| Compound | System | Theory | Volume [Å³/atom] |
|---|---|---|---|
| half-Heusler TiPtGe | at a pressure of 12 GPa | r2SCAN+SOC | 16 |